ordered Hf0.5Zr0.5O2 (space group #7) ((100) biaxial strain, ε = +1%) was studied in PBE, where its longest distance from Zr to its first shell of neighbours equals 2.334 Å and its strain normal to the (100) plane equals -0.623 %.
ordered Zr0.5Ti0.5O2 (space group #11) (at 15 GPa) was studied in PBEsol, where its longest distance from Zr to its first shell of neighbours equals 2.204 Å and its change in volume equals -12.66 %.
α-zirconium nitride bromide ((001) biaxial strain, ε = +1.6%) was studied in r2SCAN+D3(BJ), where its longest distance from Zr to its first shell of neighbours equals 2.164 Å and its strain normal to the (001) plane equals -1.385 %.
Within PBE, ordered Hf0.25Zr0.75O2 (space group #38) ((001) biaxial strain, ε = -3%) is found to have a longest distance from Zr to its first shell of neighbours of 2.046 Å and a strain normal to the (001) plane of 1.566 %.
Within PBEsol, ferroelectric orthorhombic zirconia ((001) biaxial strain, ε = -1%) is found to have a longest distance from Zr to its first shell of neighbours of 2.236 Å and a strain normal to the (001) plane of 0.694 %.
Within PBE+D3(BJ), ZrWS2Te2 (space group #6) (+2.4% strain applied along the [010] axis) is found to have a longest distance from Zr to its first shell of neighbours of 2.531 Å and a mean transverse strain of -0.559 %.
Within PBEsol, MgLa2ZrO6 (magnesium lanthanum zirconium oxide) (space group #14) (+1.5% strain applied along the [100] axis) is found to have a longest distance from Zr to its first shell of neighbours of 2.098 Å and a mean transverse strain of -0.479 %.
zirconium germanate (space group #65) (at 1.5 GPa) was studied in PBEsol, where its longest distance from Zr to its first shell of neighbours equals 2.107 Å and its change in volume equals -0.676 %.
Within PBEsol, NaLaZr2O6 (sodium lanthanum zirconium oxide) (space group #44) is found to have a longest distance from Zr to its first shell of neighbours of 2.127 Å.
Within PBE, Pb2ZrSnO6 (lead zirconium tin oxide) (space group #25) ((001) biaxial strain, ε = +1%) is found to have a longest distance from Zr to its first shell of neighbours of 2.223 Å and a strain normal to the (001) plane of -0.910 %.
Within PBE, ordered Hf0.5Zr0.25Ti0.25N (space group #8) ((001) biaxial strain, ε = +0.8%) is found to have a longest distance from Zr to its first shell of neighbours of 2.323 Å and a strain normal to the (001) plane of -0.526 %.
ordered Zr0.5Ti0.5Si (space group #31) ((010) biaxial strain, ε = -1%) was studied in PBE, where its longest distance from Zr to its first shell of neighbours equals 2.954 Å and its strain normal to the (010) plane equals 0.875 %.